{"formula": "VPtGa", "sg": "I4mm", "case": "(100) face, 9.7 Å thick film", "xc": "hybrid DFT (HSE06)", "calculated E_gap [eV]": 0.00}